CuPS4 (space group C2/c) / r2SCAN with spin–orbit coupling / valence-band spin-splitting energy 0.00 meV / linear spin-splitting coefficient for holes 0.00 eV Å / conduction band spin-splitting energy 0.00 meV / linear spin-splitting coefficient of the conduction band 0.00 eV Å
K3AgMo2O8 (space group P-3m1) / r2SCAN with spin–orbit coupling / valence-band spin-splitting energy 0.00 meV / linear spin-splitting coefficient for holes 0.00 eV Å / conduction band spin-splitting energy 0.00 meV / linear spin-splitting coefficient of the conduction band 0.00 eV Å
Cu<sub>2</sub>MgO<sub>4</sub> (space group I4<sub>1</sub>/a) / r2SCAN with spin–orbit coupling / valence-band spin-splitting energy 0.00 meV / linear spin-splitting coefficient for holes 0.00 eV Å / conduction band spin-splitting energy 0.00 meV / linear spin-splitting coefficient of the conduction band 0.00 eV Å
(PCl4)(Cl3) (space group P-421m) / r2SCAN with spin–orbit coupling / valence-band spin-splitting energy 19 meV / linear spin-splitting coefficient for holes 0.09 eV Å / conduction band spin-splitting energy 0.00 meV
MgSO<sub>3</sub> (space group Pnma) / r2SCAN with spin–orbit coupling / valence-band spin-splitting energy 0.00 meV / linear spin-splitting coefficient for holes 0.00 eV Å / conduction band spin-splitting energy 0.00 meV / linear spin-splitting coefficient of the conduction band 0.00 eV Å
TlHBr2 (space group I4/mcm) / r2SCAN with spin–orbit coupling / valence-band spin-splitting energy 0.00 meV / linear spin-splitting coefficient for holes 0.00 eV Å / conduction band spin-splitting energy 0.00 meV / linear spin-splitting coefficient of the conduction band 0.00 eV Å
Ag<sub>3</sub>NbTe<sub>2</sub>S<sub>2</sub> (space group Cmm2) / r2SCAN with spin–orbit coupling / valence-band spin-splitting energy 22 meV / linear spin-splitting coefficient for holes 0.39 eV Å / conduction band spin-splitting energy 0.00 meV / linear spin-splitting coefficient of the conduction band 0.07 eV Å
C<sub>11</sub>H<sub>13</sub>ON<sub>4</sub>Cl (space group P1) / r2SCAN with spin–orbit coupling / valence-band spin-splitting energy 0.00 meV / conduction band spin-splitting energy 0.00 meV
C<sub>34</sub>H<sub>20</sub>CaO<sub>8</sub> (space group P-1) / r2SCAN with spin–orbit coupling / valence-band spin-splitting energy 0.00 meV / linear spin-splitting coefficient for holes 0.00 eV Å / conduction band spin-splitting energy 0.00 meV / linear spin-splitting coefficient of the conduction band 0.00 eV Å
Sr<sub>4</sub>Ti<sub>3</sub>Nb<sub>2</sub>O<sub>15</sub> (space group R-3m) / r2SCAN with spin–orbit coupling / valence-band spin-splitting energy 0.00 meV / linear spin-splitting coefficient for holes 0.00 eV Å / conduction-band split-off energy 0.067 eV / conduction band spin-splitting energy 0.00 meV / linear spin-splitting coefficient of the conduction band 0.00 eV Å
CaIn<sub>2</sub>TiO<sub>6</sub> (space group R3) / r2SCAN with spin–orbit coupling / valence-band spin-splitting energy 6 meV / conduction band spin-splitting energy 0.00 meV
CuSbOS (space group P4/nmm) / r2SCAN with spin–orbit coupling / valence-band spin-splitting energy 0.00 meV / linear spin-splitting coefficient for holes 0.00 eV Å / conduction band spin-splitting energy 0.00 meV / linear spin-splitting coefficient of the conduction band 0.00 eV Å
Zn<sub>4</sub>P<sub>6</sub>N<sub>12</sub>Se (space group I-43m) / r2SCAN with spin–orbit coupling / valence-band spin-splitting energy 0.00 meV / conduction band spin-splitting energy 0.00 meV
SrZn<sub>2</sub>AsN (space group Cmcm) / r2SCAN with spin–orbit coupling / valence-band spin-splitting energy 0.00 meV / linear spin-splitting coefficient for holes 0.00 eV Å / conduction band spin-splitting energy 0.00 meV / linear spin-splitting coefficient of the conduction band 0.00 eV Å
Rb<sub>5</sub>NpO<sub>6</sub> (space group C2/m) / r2SCAN with spin–orbit coupling / valence-band spin-splitting energy 0.00 meV / linear spin-splitting coefficient for holes 0.00 eV Å / conduction band spin-splitting energy 0.00 meV / linear spin-splitting coefficient of the conduction band 0.00 eV Å
C5H9FN2O3 (space group P212121) / r2SCAN with spin–orbit coupling / valence-band spin-splitting energy 2 meV / conduction band spin-splitting energy 0.00 meV
SrY<sub>2</sub>H<sub>8</sub> (space group Immm) / r2SCAN with spin–orbit coupling / valence-band spin-splitting energy 0.00 meV / linear spin-splitting coefficient for holes 0.00 eV Å / conduction band spin-splitting energy 0.00 meV / linear spin-splitting coefficient of the conduction band 0.00 eV Å
C<sub>40</sub>H<sub>24</sub>F<sub>4</sub>N<sub>2</sub>O<sub>8</sub>Rh<sub>2</sub> (space group P-1) / r2SCAN with spin–orbit coupling / valence-band spin-splitting energy 0.00 meV / linear spin-splitting coefficient for holes 0.00 eV Å / conduction band spin-splitting energy 0.00 meV / linear spin-splitting coefficient of the conduction band 0.00 eV Å
HgBeS<sub>2</sub> (space group Pna2<sub>1</sub>) / r2SCAN with spin–orbit coupling / valence-band spin-splitting energy 7 meV / linear spin-splitting coefficient for holes 0.11 eV Å / conduction band spin-splitting energy 0.00 meV
C<sub>12</sub>H<sub>10</sub>B<sub>2</sub>N<sub>2</sub>O<sub>2</sub> (space group P2<sub>1</sub>/c) / r2SCAN with spin–orbit coupling / valence-band spin-splitting energy 0.00 meV / linear spin-splitting coefficient for holes 0.00 eV Å / conduction band spin-splitting energy 0.00 meV / linear spin-splitting coefficient of the conduction band 0.00 eV Å
NaAc4AuO8 (space group Cmmm) / r2SCAN with spin–orbit coupling / valence-band spin-splitting energy 0.00 meV / linear spin-splitting coefficient for holes 0.00 eV Å / conduction band spin-splitting energy 0.00 meV / linear spin-splitting coefficient of the conduction band 0.00 eV Å
P2N6H10S (space group P21/c) / r2SCAN with spin–orbit coupling / valence-band spin-splitting energy 0.00 meV / linear spin-splitting coefficient for holes 0.00 eV Å / conduction band spin-splitting energy 0.00 meV / linear spin-splitting coefficient of the conduction band 0.00 eV Å
NaY<sub>2</sub>BiO<sub>6</sub> (space group R3) / r2SCAN with spin–orbit coupling / valence-band spin-splitting energy 5 meV / conduction band spin-splitting energy 0.00 meV
Ag2Zn2Mo3O12 (space group P1) / r2SCAN with spin–orbit coupling / valence-band spin-splitting energy 0.00 meV / conduction band spin-splitting energy 0.00 meV
CaBi<sub>2</sub>O<sub>4</sub> (space group Fdd2) / r2SCAN with spin–orbit coupling / valence-band spin-splitting energy 1 meV / conduction band spin-splitting energy 0.00 meV / linear spin-splitting coefficient of the conduction band 0.12 eV Å
Cs<sub>2</sub>NaTl<sub>3</sub>Br<sub>6</sub> (space group C2/m) / r2SCAN with spin–orbit coupling / valence-band spin-splitting energy 0.00 meV / linear spin-splitting coefficient for holes 0.00 eV Å / conduction band spin-splitting energy 0.00 meV / linear spin-splitting coefficient of the conduction band 0.00 eV Å
Cs<sub>2</sub>ZnBr<sub>4</sub> (space group Pnma) / r2SCAN with spin–orbit coupling / valence-band spin-splitting energy 0.00 meV / linear spin-splitting coefficient for holes 0.00 eV Å / conduction band spin-splitting energy 0.00 meV / linear spin-splitting coefficient of the conduction band 0.00 eV Å
CsNa<sub>2</sub>Y<sub>2</sub>(BO<sub>3</sub>)(PO<sub>4</sub>)<sub>2</sub> (space group Cmcm) / r2SCAN with spin–orbit coupling / valence-band spin-splitting energy 0.00 meV / linear spin-splitting coefficient for holes 0.00 eV Å / conduction band spin-splitting energy 0.00 meV / linear spin-splitting coefficient of the conduction band 0.00 eV Å
SnF3 (space group C2/c) / r2SCAN with spin–orbit coupling / valence-band spin-splitting energy 0.00 meV / linear spin-splitting coefficient for holes 0.00 eV Å / conduction band spin-splitting energy 0.00 meV / linear spin-splitting coefficient of the conduction band 0.00 eV Å
C<sub>13</sub>H<sub>19</sub>NO<sub>4</sub>S (space group P2<sub>1</sub>) / r2SCAN with spin–orbit coupling / valence-band spin-splitting energy 0.00 meV / conduction band spin-splitting energy 0.00 meV
Tl<sub>3</sub>InO<sub>6</sub> (space group R-3) / r2SCAN with spin–orbit coupling / valence-band spin-splitting energy 0.00 meV / linear spin-splitting coefficient for holes 0.00 eV Å / conduction band spin-splitting energy 0.00 meV / linear spin-splitting coefficient of the conduction band 0.00 eV Å
C<sub>12</sub>H<sub>14</sub>I<sub>2</sub>N<sub>2</sub> (space group P2<sub>1</sub>/c) / r2SCAN with spin–orbit coupling / valence-band spin-splitting energy 0.00 meV / linear spin-splitting coefficient for holes 0.00 eV Å / conduction band spin-splitting energy 0.00 meV / linear spin-splitting coefficient of the conduction band 0.00 eV Å